{"formula": "TiMo2C2", "sg": "C2/c, No. 15", "xc": "r2SCAN+rVV10", "magnetic moment [μ_B/atom]": 0.00}